Crystal, Symmetry, Case, Functional, Result
Ca2Pd2Ag(100) surface, Immm, 8.9 Å thin film, OFR2, mean density of states in a window of roughly ±0.2 eV centred on EF 0.314 states/eV per atom
SrH2S2, P-3m1, "sheet, 2 layers", rVV10, directionally averaged hole effective mass (harmonic mean) 0.777 mₑ
TaRuFeAl, F-43m, -, r²SCAN+rVV10, me* 0.24 mₑ
Zr6C2N, P-31m, "Nb substituting for Zr, 1 in 18", r²SCAN, unit cell dimension c 5.356 Å; mean dopant-site bond length (CN = 3) 2.204 Å; ΔV/V (per-atom volumes) -1.214 %